Calculated properties

* SrAuGaSe3 (C2/m): r²SCAN ΔE_f -1.05 eV/atom
* Al2SnO5 (Cmcm): r²SCAN+rVV10 ΔE_f -2.73 eV/atom
* Sr2ZnI6 (C2/m): r²SCAN ΔE_f -1.52 eV/atom
* K4SrCr3O12 (P-3): HSE ΔE_f -1.96 eV/atom
* LaIn3O6 (Pmc21): r²SCAN ΔE_f -2.25 eV/atom
* Zn2GaO3(NO3) (Cm): r²SCAN+rVV10 ΔE_f -1.26 eV/atom
* MnRhO3 (P6_3/mmc): r²SCAN+U ΔE_f -1.43 eV/atom
* wolframite-type scandium orthotantalate: r²SCAN ΔE_f -3.48 eV/atom
* Co2GaB (C2/m): r²SCAN ΔE_f -0.17 eV/atom
* Ti2GeO2 (C2/m): r²SCAN ΔE_f -2.18 eV/atom
* Nb3Cu (Pm-3n): r²SCAN ΔE_f 0.07 eV/atom
* Ti2TaC (C2/m): r²SCAN ΔE_f -0.52 eV/atom
* Mg3BiAs2P (P3m1): r²SCAN+rVV10 ΔE_f -0.40 eV/atom
* SrZn2MoN4 (I-42m): r²SCAN ΔE_f -0.57 eV/atom
* SrMn2Co2Al2Ge2 (P4mm): revTPSS ΔE_f -0.36 eV/atom
* MgSb5 (P-3m1): r²SCAN+rVV10 ΔE_f -0.10 eV/atom
* TiIrO4 (Cmmm): r²SCAN ΔE_f -2.12 eV/atom
* Mn2AlSi3B24 (Pmn21): r²SCAN ΔE_f -0.02 eV/atom
* Ba3FeWN5 (P-1): r²SCAN ΔE_f -0.97 eV/atom
* Ag2InGe (Cmmm): r²SCAN ΔE_f 0.12 eV/atom
* HfSnO3 (R-3): r²SCAN ΔE_f -2.72 eV/atom
* Tc2ZnSi3 (C2/c): r²SCAN ΔE_f -0.47 eV/atom
* SrTaVO6 (P2_1/c): r²SCAN ΔE_f -3.06 eV/atom
* In2Ta2O5 (Pm): r²SCAN ΔE_f -2.28 eV/atom